Relaxed structures from a DFT study of Cu on Ga's site near the interface of amorphous Al2O3 on amorphous InGa3Zn2O8

They can include metastable forms and reference structures, such as a clean host or a free molecule. Learned potentials proposed many of the starting structures, and made any amorphous part.

A periodic cell (Al52CuGa29In10O158Zn20, charge -1, net moment 1 μB), relaxed in r2SCAN:
270
Lattice="11 0 0 0 11 0 0 0 25.3497" pbc="T T T"
Ga 8.369 3.902 0.213
O 7.885 9.372 0.223
O 0.296 9.903 0.282
In 2.516 3.906 0.408
Zn 7.598 0.333 0.697
Zn 3.603 0.692 0.677
O 5.648 7.187 0.761
Ga 5.55 5.226 0.937
Ga 9.599 9.085 0.93
Ga 3.416 7.333 1.005
O 3.691 5.468 1.138
O 8.938 5.468 1.13
O 5.783 3.183 1.188
In 10.966 6.189 1.222
O 1.506 7.72 1.189
O 8.985 2.819 1.589
O 2.974 2.305 1.663
Zn 10.933 2.873 1.692
O 3.286 10.13 1.737
O 0.363 0.989 1.765
Zn 1.443 9.705 1.911
O 6.288 0.347 2.137
O 9.007 10.559 2.122
O 0.759 4.492 2.315
O 9.877 7.79 2.33
Ga 6.036 2.082 2.598
O 3.934 7.835 2.749
O 6.025 5.489 2.772
Zn 8.307 6.393 2.756
O 7.276 8.003 3.074
Ga 10.297 0.378 3.174
Ga 5.634 7.283 3.242
Zn 8.694 3.642 3.27
Ga 2.803 2.022 3.446
In 7.31 10.019 3.435
Ga 3.855 9.896 3.456
O 0.384 9.829 3.613
O 4.641 2.531 3.836
O 7.277 2.425 3.919
Zn 4.785 4.568 3.877
O 1.004 6.774 3.878
Ga 1.274 4.872 4.049
Ga 10.715 8.07 3.97
O 2.833 0.362 4.133
O 9.992 1.879 4.261
O 8.73 5.223 4.277
Zn 2.859 7.173 4.345
O 5.45 9.841 4.357
O 1.733 2.989 4.539
O 3.123 5.23 4.623
O 8.679 10.682 4.903
O 3.037 8.951 5.035
O 5.197 7.254 5.087
Ga 8.299 1.517 5.225
Zn 1.628 10.297 5.16
Ga 5.478 2.44 5.539
O 5.905 4.254 5.589
O 9.997 7.966 5.63
Zn 10.684 2.978 5.798
O 0.525 4.761 5.793
Ga 4.772 8.924 5.949
O 6.653 1.178 6.128
In 7.814 5 6.182
Zn 4.826 5.894 6.335
O 8.756 2.894 6.474
In 2.428 3.883 6.477
O 4.013 2.45 6.679
Zn 10.739 6.341 6.657
In 9.066 9.521 6.666
O 0.555 10.295 6.699
O 4.634 10.532 6.981
O 7.011 9.108 7.088
O 0.914 2.499 7.364
O 9.186 5.685 7.493
Ga 6.442 10.852 7.485
O 3.618 5.137 7.634
O 6.326 6.025 7.59
O 1.238 7.138 7.584
Zn 1.49 0.647 7.666
O 4.261 8.105 7.685
Ga 0.716 8.818 7.945
O 8.53 0.27 7.965
Ga 4.409 1.939 8.391
In 7.99 2.323 8.459
Zn 2.92 6.797 8.564
O 9.985 9.133 8.575
Ga 3.885 9.82 8.578
O 6.09 1.269 8.736
In 6.218 7.827 8.739
O 3.098 0.763 8.815
Ga 5.41 4.872 8.897
O 2.079 9.485 8.932
Ga 0.27 2.733 9.117
O 7.082 4.075 9.138
Zn 8.663 5.393 9.316
O 0.185 0.845 9.538
O 9.588 3.245 9.529
O 5.549 9.752 9.535
O 4.406 3.347 9.584
Ga 9.568 10.766 9.573
O 1.505 3.94 9.757
O 4.718 6.392 9.758
O 7.684 7.162 10.089
Zn 1.862 0.059 10.27
O 10.143 6.321 10.386
Zn 6.297 0.29 10.544
O 8.263 0.897 10.523
Ga 2.985 3.312 10.734
O 2.237 6.923 10.705
Ga 9.231 7.821 10.919
O 9.92 9.566 11.119
In 0.778 5.394 11.155
O 2.989 9.904 11.293
O 2.422 1.712 11.45
Ga 4.062 6.289 11.506
In 9.094 2.539 11.587
Ga 2.295 8.379 11.909
O 3.169 4.611 12.001
Zn 7.389 6.145 12.035
O 5.351 1.02 12.062
O 10.991 3.338 12.05
O 8.287 4.372 12.213
O 5.607 5.772 12.31
Zn 3.679 0.242 12.485
O 8.514 7.663 12.661
Ga 1.136 1.671 12.803
Ga 10.593 9.92 12.823
O 10.489 0.785 12.865
O 3.621 7.554 12.876
O 0.785 8.471 13.062
O 0.49 5.684 13.242
Zn 4.664 4.405 13.327
O 1.988 0.1 13.516
Ga 6.338 1.504 13.543
O 8.232 1.975 13.646
Cu 7.823 9.115 13.595
Al 0.043 4.063 13.713
O 6.162 3.363 13.773
Al 7.882 3.961 13.888
O 6.737 10.551 13.964
O 1.27 2.874 14.135
Al 0.703 7.085 14.266
O 9.545 9.93 14.389
O 9.57 3.994 14.652
Al 3.874 7.471 14.661
Ga 9.429 0.954 14.754
O 7.505 5.539 14.773
O 4.237 5.612 14.908
O 5.693 7.578 15.145
O 3.372 9.248 15.095
O 2.162 6.767 15.151
Al 2.076 10.484 15.155
O 5.529 1.392 15.316
O 10.342 7.278 15.348
Al 5.879 5.809 15.597
O 3.232 3.416 15.658
Al 8.751 6.475 15.718
Al 6.502 10.974 15.653
Al 2.65 5.122 15.827
Al 1.568 2.556 15.89
O 10.566 1.874 15.967
O 8.245 8.219 16.018
Al 9.936 8.964 15.99
O 0.648 9.708 15.979
O 8.185 0.321 16.125
O 2.331 0.956 16.061
Al 4.773 2.767 16.205
O 0.828 4.281 16.175
Al 9.939 3.602 16.431
O 5.827 4.173 16.519
O 5.719 9.779 16.586
Al 6.548 8.169 16.686
Al 4.065 9.287 16.736
O 9.069 5.197 16.943
O 8.161 2.897 16.957
O 6.811 6.359 17.16
O 4.16 7.636 17.176
Al 7.376 4.453 17.35
Al 8.095 1.289 17.606
O 2.694 5.344 17.595
O 2.925 10.186 17.622
O 4.373 1.98 17.718
Al 1.172 9.639 17.731
O 1.627 2.522 17.847
Al 2.776 1.023 17.928
O 10.229 9.131 18.057
Al 1.264 4.363 18.201
Al 2.926 6.983 18.192
O 1.451 7.974 18.199
O 6.614 0.63 18.314
O 10.381 3.462 18.26
O 6.944 8.541 18.421
O 0.955 0.183 18.607
O 9.452 0.864 18.622
Al 0.033 1.817 18.591
O 0.206 5.74 18.595
Al 7.343 6.855 18.91
Al 9.555 5.059 18.967
Al 10.838 7.432 18.955
O 7.606 4.78 19.088
O 9.085 6.88 19.108
Al 5.207 1.564 19.232
Al 6.471 10.054 19.338
Al 9.546 10.242 19.36
O 3.481 0.901 19.691
O 4.84 9.347 19.685
O 3.499 6.832 19.836
O 1.958 4.259 20.037
O 6.053 2.919 20.134
O 6.034 6.444 20.055
O 8.038 10.043 20.222
O 0.575 1.868 20.3
Al 1.084 0.121 20.489
Al 6.242 4.71 20.501
O 5.826 0.471 20.621
O 2.202 9.713 20.601
O 9.869 4.707 20.693
O 0.294 7.487 20.673
Al 4.995 7.82 20.654
Al 3.871 10.446 20.695
Al 3.008 5.479 20.819
O 10.534 10.287 20.785
Al 1.413 3.049 21.22
O 4.455 4.611 21.387
Al 6.659 1.825 21.478
Al 0.14 5.82 21.54
Al 1.836 8.125 21.538
O 6.348 8.52 21.666
O 3.694 8.21 21.916
Al 7.689 9.545 21.893
O 8.338 2.34 21.971
O 7.269 4.891 22.023
O 1.893 6.237 21.957
Al 8.948 4.208 22.143
O 2.78 2.442 22.243
O 1.112 0.357 22.292
O 0.521 3.978 22.393
O 4.016 10.926 22.494
Al 10.722 10.154 22.6
Al 4.217 3.397 22.654
O 9.185 9.049 22.726
O 5.712 2.466 22.841
O 9.883 6.034 22.784
O 7.198 0.082 22.857
Al 2.577 0.822 23.044
O 0.905 8.801 23.044
Al 6.655 5.773 23.441
Al 8.531 1.343 23.453
O 5.076 6.381 23.484
Al 4.307 7.914 23.506
Al 5.472 10.799 23.539
Al 9.331 7.47 23.556
O 10.033 0.47 23.881
O 9.326 3.768 23.931
Al 0.092 3.974 24.06
O 7.663 7.105 24.055
O 5.469 9.146 24.179
O 4.104 3.495 24.415
O 2.162 0.573 24.703
O 2.971 8.031 24.653
Al 5.764 2.603 24.756
O 6.699 4.57 24.812
Al 1.139 8.392 24.786
O 5.169 0.878 24.895
O 7.59 1.916 24.852
O 0.973 5.176 24.987
O 10.343 7.711 24.997
O 0.555 2.606 25.085
Al 6.671 8.194 25.085
Al 0.452 0.759 25.236

A periodic cell (Al52CuGa29In10O158Zn20, charge -2), relaxed in r2SCAN:
270
Lattice="11 0 0 0 11 0 0 0 25.3497" pbc="T T T"
Ga 8.378 3.911 0.23
O 7.897 9.386 0.231
O 0.303 9.925 0.298
In 2.522 3.925 0.423
Zn 7.626 0.354 0.699
Zn 3.616 0.68 0.679
O 5.662 7.2 0.775
Ga 5.556 5.236 0.949
Ga 9.615 9.101 0.93
Ga 3.43 7.359 1.01
O 3.699 5.489 1.138
O 8.968 5.474 1.131
O 5.8 3.192 1.202
In 10.989 6.206 1.207
O 1.519 7.743 1.19
O 2.994 2.304 1.641
O 9.003 2.818 1.593
Zn 10.946 2.883 1.708
O 3.32 10.092 1.705
O 0.373 1.001 1.807
Zn 1.463 9.753 1.921
O 6.297 0.356 2.119
O 9.032 10.582 2.115
O 0.802 4.501 2.284
O 9.895 7.798 2.308
Ga 6.053 2.085 2.61
O 6.034 5.484 2.78
Zn 8.335 6.377 2.769
O 3.956 7.825 2.76
O 7.308 7.993 3.056
Ga 10.291 0.392 3.228
Ga 5.662 7.28 3.247
Zn 8.731 3.592 3.304
Ga 2.827 2.023 3.422
Ga 3.899 9.854 3.432
In 7.332 10.019 3.393
O 0.408 9.845 3.611
O 4.651 2.528 3.832
O 7.295 2.409 3.925
Zn 4.806 4.561 3.903
O 1.028 6.772 3.855
Ga 10.753 8.082 3.931
Ga 1.299 4.863 4.029
O 2.893 0.35 4.069
O 9.967 1.911 4.31
O 8.719 5.193 4.282
O 5.496 9.809 4.323
Zn 2.869 7.181 4.372
O 1.765 2.996 4.503
O 3.136 5.242 4.636
O 8.706 10.692 4.856
O 3.109 8.947 5.032
O 5.262 7.231 5.089
Zn 1.724 10.315 5.138
Ga 8.254 1.501 5.282
O 9.953 7.932 5.538
Ga 5.429 2.385 5.563
O 5.865 4.203 5.612
O 0.502 4.75 5.746
Zn 10.598 3.018 5.865
Ga 4.889 8.919 5.963
O 6.595 1.096 6.086
In 7.763 4.972 6.165
Zn 4.776 5.916 6.338
In 2.404 3.882 6.469
O 8.673 2.875 6.559
Zn 10.728 6.354 6.576
In 8.957 9.448 6.567
O 0.623 10.316 6.622
O 3.958 2.424 6.686
O 6.902 9.042 6.985
O 4.619 10.526 6.973
O 0.899 2.532 7.337
O 9.179 5.678 7.421
O 1.254 7.13 7.47
Zn 1.467 0.668 7.64
O 3.585 5.142 7.636
O 6.298 5.947 7.588
Ga 6.424 10.825 7.554
O 4.276 8.074 7.685
Ga 0.723 8.818 7.824
O 8.416 0.203 7.918
O 9.972 9.099 8.342
Ga 4.352 1.909 8.404
In 7.954 2.326 8.621
Zn 2.855 6.822 8.611
Ga 3.859 9.799 8.555
O 6.061 1.326 8.727
In 6.201 7.77 8.75
O 3.068 0.7 8.8
Ga 5.294 4.853 8.858
O 2.063 9.39 8.908
Ga 0.27 2.719 9.108
Zn 8.892 5.327 9.253
O 0.17 0.814 9.379
O 7.017 4.157 9.379
O 5.633 9.791 9.423
O 9.605 3.287 9.526
Ga 9.562 10.69 9.457
O 4.334 3.336 9.568
O 1.491 3.917 9.769
O 4.679 6.386 9.759
O 7.639 7.037 10.108
Zn 1.794 10.977 10.255
O 8.278 0.927 10.42
O 10.14 6.29 10.432
Zn 6.342 0.269 10.569
O 2.214 6.869 10.737
Ga 2.942 3.265 10.774
O 9.947 9.465 10.828
Ga 9.138 7.746 10.963
Zn 7.079 5.254 11.191
O 3.034 9.855 11.218
In 0.736 5.313 11.251
O 2.412 1.631 11.401
Ga 4.016 6.261 11.525
In 9.277 2.314 11.715
Ga 2.263 8.384 11.917
O 5.363 1.126 11.983
O 3.162 4.554 12.043
O 0.049 3.367 12.136
O 8.321 4.17 12.142
O 5.616 5.711 12.234
Zn 3.762 0.193 12.419
O 10.576 0.587 12.376
Ga 10.208 9.701 12.739
Ga 1.155 1.437 12.779
O 8.922 8.181 12.755
O 3.627 7.555 12.874
O 0.761 8.466 13.036
Cu 7.551 9.312 13.22
Zn 4.694 4.388 13.343
O 0.542 5.633 13.318
O 2.159 0.027 13.531
Ga 6.346 1.513 13.528
O 8.306 1.847 13.679
O 6.236 3.37 13.762
Al 0.166 4.003 13.905
Al 7.923 4.019 13.855
O 6.508 10.618 13.929
O 1.192 2.574 14.157
Al 0.734 7.1 14.244
O 9.817 10.187 14.561
O 9.553 3.922 14.655
Al 3.898 7.487 14.662
O 7.543 5.562 14.791
O 4.262 5.617 14.89
Ga 9.366 0.948 14.972
O 2.192 6.796 15.155
O 5.701 7.597 15.199
O 3.429 9.228 15.157
Al 2.12 10.442 15.17
O 5.503 1.464 15.347
O 10.378 7.294 15.331
O 3.233 3.423 15.62
Al 5.902 5.843 15.599
Al 6.402 10.991 15.627
Al 8.782 6.53 15.721
O 0.815 4.284 15.848
Al 2.621 5.131 15.788
Al 1.614 2.527 15.884
Al 10.022 8.997 15.933
O 2.338 0.918 16.113
O 8.331 8.262 16.085
O 0.773 9.615 16.062
O 8.049 0.347 16.193
O 10.531 1.874 16.166
Al 4.768 2.809 16.241
Al 9.916 3.626 16.441
O 5.824 4.219 16.543
O 5.726 9.794 16.641
Al 6.628 8.218 16.682
Al 4.087 9.243 16.805
O 8.155 2.932 17.029
O 9.101 5.231 16.95
O 6.855 6.392 17.174
O 4.165 7.594 17.242
Al 7.385 4.505 17.355
O 2.618 5.312 17.574
Al 8.03 1.318 17.661
O 2.988 10.18 17.711
O 4.354 2.036 17.763
O 1.641 2.584 17.811
Al 1.231 9.627 17.793
Al 2.78 1.021 17.944
Al 2.918 6.939 18.213
O 10.29 9.15 18.16
O 10.438 3.527 18.254
O 1.484 7.965 18.284
O 6.571 0.669 18.401
Al 1.291 4.352 18.366
O 6.96 8.568 18.449
Al 0.016 1.82 18.487
O 0.987 0.222 18.589
O 9.427 0.88 18.634
O 0.239 5.763 18.673
Al 7.357 6.883 18.92
Al 9.567 5.093 18.976
Al 10.846 7.474 18.995
O 7.618 4.807 19.104
O 9.098 6.899 19.135
Al 5.181 1.598 19.276
Al 6.463 10.072 19.355
Al 9.539 10.265 19.384
O 3.459 0.938 19.731
O 4.842 9.364 19.72
O 3.518 6.797 19.853
O 1.999 4.25 20.098
O 6.055 6.468 20.077
O 0.571 1.912 20.238
O 6.056 2.945 20.166
O 8.026 10.076 20.253
Al 1.084 0.174 20.475
Al 6.266 4.735 20.515
O 2.193 9.751 20.626
O 5.784 0.497 20.685
O 9.871 4.724 20.706
O 0.276 7.526 20.726
Al 4.997 7.829 20.663
Al 3.873 10.476 20.718
O 10.533 10.345 20.804
Al 3.024 5.493 20.883
Al 1.405 3.023 21.249
O 4.475 4.632 21.432
Al 6.659 1.845 21.499
Al 0.13 5.846 21.549
Al 1.828 8.16 21.557
O 6.341 8.535 21.702
O 3.686 8.208 21.921
Al 7.687 9.56 21.915
O 8.342 2.353 21.982
O 7.283 4.906 22.043
O 1.877 6.253 21.981
Al 8.961 4.22 22.158
O 1.102 0.439 22.283
O 2.792 2.46 22.273
O 0.506 3.964 22.403
O 4.001 10.922 22.527
Al 10.728 10.2 22.605
Al 4.231 3.409 22.682
O 9.195 9.069 22.732
O 9.883 6.041 22.803
O 7.207 0.095 22.885
O 5.724 2.482 22.868
Al 2.575 0.837 23.062
O 0.926 8.865 23.06
Al 8.537 1.363 23.466
Al 6.667 5.79 23.457
O 5.091 6.405 23.504
Al 4.321 7.937 23.509
Al 5.476 10.814 23.548
Al 9.34 7.49 23.559
O 10.037 0.49 23.9
O 9.331 3.77 23.945
Al 0.096 3.974 24.073
O 7.676 7.124 24.068
O 5.476 9.164 24.199
O 4.119 3.516 24.438
O 2.155 0.574 24.717
O 2.982 8.049 24.653
Al 5.771 2.614 24.777
O 6.712 4.59 24.829
Al 1.157 8.427 24.795
O 5.173 0.893 24.901
O 7.597 1.935 24.865
O 0.988 5.184 24.974
O 10.366 7.733 24.987
O 0.558 2.613 25.105
Al 6.68 8.209 25.099
Al 0.454 0.775 25.265

A periodic cell (Al52CuGa29In10O158Zn20, charge -2), relaxed in r2SCAN:
270
Lattice="11 0 0 0 11 0 0 0 25.3497" pbc="T T T"
Ga 8.363 3.883 0.226
O 7.869 9.353 0.237
O 0.286 9.886 0.294
In 2.504 3.876 0.438
Zn 7.59 0.32 0.729
Zn 3.607 0.652 0.699
O 5.617 7.166 0.756
Ga 9.585 9.069 0.939
Ga 5.533 5.21 0.966
Ga 3.42 7.316 1.023
O 8.943 5.444 1.138
O 5.776 3.166 1.212
O 3.674 5.445 1.156
O 1.502 7.708 1.208
In 10.974 6.171 1.266
O 8.98 2.785 1.591
O 2.975 2.266 1.684
Zn 10.923 2.838 1.71
O 3.28 10.084 1.747
O 0.351 0.957 1.786
Zn 1.427 9.696 1.929
O 8.984 10.538 2.139
O 6.268 0.318 2.166
O 0.774 4.441 2.322
O 9.85 7.776 2.333
Ga 6.02 2.058 2.621
O 5.982 5.476 2.806
Zn 8.28 6.366 2.751
O 3.91 7.79 2.789
O 7.244 7.968 3.097
Ga 10.272 0.351 3.202
Zn 8.708 3.589 3.286
Ga 5.604 7.259 3.332
Ga 2.793 1.976 3.466
Ga 3.825 9.834 3.476
In 7.278 9.985 3.474
O 0.368 9.804 3.625
O 0.937 6.707 3.847
O 7.27 2.398 3.93
O 4.626 2.486 3.861
Zn 4.747 4.531 3.905
Ga 10.684 8.046 3.978
O 2.815 0.309 4.144
Ga 1.251 4.798 4.075
O 9.981 1.863 4.281
O 8.694 5.187 4.253
Zn 2.774 7.123 4.356
O 5.412 9.741 4.384
O 1.74 2.94 4.567
O 3.089 5.201 4.651
O 8.679 10.65 4.906
O 2.968 8.893 5.052
Ga 8.276 1.473 5.233
O 5.161 7.197 5.162
Zn 1.592 10.29 5.194
Ga 5.446 2.385 5.574
O 5.851 4.205 5.605
O 9.976 7.965 5.631
O 0.501 4.705 5.807
Zn 10.637 2.943 5.896
Ga 4.66 8.837 5.998
O 6.61 1.071 6.089
In 7.749 4.952 6.144
Zn 4.758 5.842 6.411
O 8.703 2.837 6.482
In 2.406 3.848 6.532
O 4.002 2.412 6.729
Zn 10.735 6.322 6.658
In 9.077 9.517 6.712
O 0.512 10.28 6.728
O 4.522 10.443 6.987
O 7.027 9.117 7.14
O 0.928 2.486 7.421
O 9.15 5.647 7.373
O 1.326 7.118 7.414
Ga 6.303 10.783 7.466
O 6.284 5.973 7.617
O 3.568 5.112 7.716
Zn 1.449 0.601 7.784
O 4.224 8.036 7.799
Ga 0.75 8.746 7.886
O 8.768 0.257 8.01
Ga 4.415 1.91 8.449
In 8.031 2.247 8.501
O 10.008 8.886 8.562
O 6.113 1.21 8.691
Zn 2.849 6.724 8.684
Ga 3.838 9.778 8.664
In 6.213 7.784 8.791
O 3.127 0.721 8.885
O 2.007 9.518 8.932
Ga 5.468 4.822 8.955
O 7.135 4.015 9.117
Ga 0.374 2.794 9.213
Zn 8.715 5.272 9.207
O 9.646 3.236 9.507
O 5.553 9.744 9.517
O 0.276 0.909 9.599
O 4.477 3.315 9.614
Ga 9.624 10.921 9.668
O 1.654 3.978 9.805
O 10.326 6.238 9.894
O 7.846 7.157 9.898
O 4.889 6.291 9.951
Ga 9.543 7.882 10.233
Zn 1.882 0.051 10.376
O 8.237 0.992 10.512
Zn 6.306 0.242 10.585
O 2.159 6.963 10.593
Ga 3.106 3.373 10.834
O 10.101 9.663 10.939
In 0.733 5.466 11.106
O 3.066 9.846 11.282
O 2.431 1.781 11.504
In 9.142 2.595 11.629
Ga 4.547 6.36 11.775
O 5.271 1.177 11.936
O 10.979 3.58 11.94
Zn 7.801 6.355 11.891
Ga 2.313 8.31 11.867
O 3.632 4.666 12.045
O 8.22 4.461 12.158
O 9.303 7.591 12.179
O 6.121 7.065 12.39
Zn 3.726 0.206 12.489
Ga 10.096 9.15 12.726
O 10.358 1.119 12.817
Ga 1.128 1.579 12.834
O 3.546 7.446 12.952
Cu 6.295 8.85 13.03
O 0.865 8.441 13.076
O 0.71 5.664 13.239
Ga 6.253 1.617 13.438
O 2.045 0.107 13.523
O 8.1 2.09 13.631
Al 0.073 4.092 13.644
O 6.037 3.517 13.67
O 6.55 10.576 13.73
Al 7.813 4.03 13.83
Zn 4.211 4.066 13.765
O 1.309 2.903 14.069
Al 0.793 7.072 14.239
O 9.678 10.007 14.288
Ga 9.46 0.962 14.548
O 9.585 4.056 14.585
O 7.506 5.576 14.778
Al 3.841 7.49 14.758
O 4.23 5.657 14.974
O 3.364 9.264 15.119
O 10.332 7.283 15.187
O 5.683 7.607 15.193
Al 2.029 10.461 15.151
O 5.566 1.439 15.263
O 2.153 6.799 15.278
Al 6.509 10.938 15.428
O 3.306 3.421 15.539
Al 5.893 5.841 15.613
Al 8.783 6.486 15.704
Al 1.5 2.529 15.844
Al 9.939 8.995 15.752
O 10.578 1.911 15.879
Al 2.614 5.14 15.886
O 8.168 0.334 15.966
O 0.63 9.68 16.037
O 2.3 0.953 16.053
O 8.322 8.225 16.07
Al 4.825 2.748 16.225
O 0.892 4.29 16.16
Al 9.913 3.594 16.377
O 5.845 4.181 16.521
O 5.755 9.83 16.519
Al 6.61 8.223 16.668
Al 4.094 9.331 16.749
O 8.174 2.893 16.925
O 9.09 5.201 16.922
O 6.829 6.379 17.168
O 4.154 7.672 17.188
Al 7.402 4.454 17.341
Al 8.096 1.243 17.492
O 2.727 5.318 17.643
O 2.928 10.194 17.641
O 4.366 1.981 17.713
O 1.631 2.531 17.831
Al 1.149 9.617 17.788
Al 2.754 1.017 17.93
O 10.389 3.466 18.23
Al 1.26 4.358 18.22
Al 2.95 6.984 18.209
O 1.484 7.954 18.243
O 6.639 0.648 18.323
O 10.315 9.123 18.264
O 6.947 8.575 18.416
O 0.98 0.209 18.628
O 9.452 0.841 18.553
Al 0.026 1.819 18.585
O 0.211 5.745 18.612
Al 7.35 6.883 18.898
Al 9.562 5.059 18.971
Al 10.84 7.452 18.992
O 7.619 4.76 19.082
O 9.083 6.866 19.129
Al 5.22 1.569 19.227
Al 6.483 10.084 19.344
Al 9.546 10.261 19.404
O 3.494 0.913 19.696
O 4.856 9.358 19.711
O 3.529 6.825 19.854
O 6.046 2.933 20.139
O 1.956 4.26 20.06
O 6.059 6.455 20.056
O 0.558 1.889 20.304
O 8.033 10.046 20.253
Al 1.074 0.143 20.513
Al 6.261 4.72 20.494
O 5.836 0.487 20.63
O 2.19 9.728 20.622
O 9.88 4.692 20.701
O 0.291 7.483 20.716
Al 5.005 7.822 20.671
Al 3.865 10.457 20.701
Al 3.016 5.479 20.833
O 10.51 10.355 20.844
Al 1.409 3.05 21.24
O 4.463 4.613 21.399
Al 6.654 1.847 21.479
Al 0.145 5.813 21.555
Al 1.832 8.131 21.56
O 6.348 8.507 21.705
O 3.689 8.214 21.929
Al 7.69 9.534 21.916
O 8.333 2.332 21.988
O 7.273 4.885 22.032
O 1.901 6.232 21.975
Al 8.957 4.21 22.157
O 1.117 0.381 22.317
O 2.783 2.448 22.259
O 0.519 3.974 22.418
O 4.021 10.93 22.503
Al 10.722 10.166 22.633
Al 4.219 3.404 22.669
O 9.188 9.037 22.749
O 9.873 6.019 22.792
O 7.198 0.06 22.889
O 5.712 2.467 22.856
Al 2.587 0.828 23.067
O 0.91 8.812 23.067
Al 8.517 1.328 23.468
Al 6.65 5.757 23.454
O 5.072 6.368 23.48
Al 4.298 7.899 23.518
Al 9.325 7.455 23.572
Al 5.472 10.785 23.552
O 10.027 0.465 23.906
O 9.324 3.754 23.947
Al 0.088 3.961 24.085
O 7.658 7.087 24.076
O 5.451 9.134 24.2
O 4.097 3.482 24.434
O 2.164 0.557 24.724
O 2.962 8.002 24.666
Al 5.756 2.591 24.774
O 6.689 4.556 24.831
Al 1.133 8.374 24.805
O 5.162 0.865 24.908
O 7.579 1.901 24.871
O 0.966 5.16 25.015
O 10.342 7.69 25.01
O 0.557 2.587 25.103
Al 6.655 8.177 25.098
Al 0.451 0.741 25.255
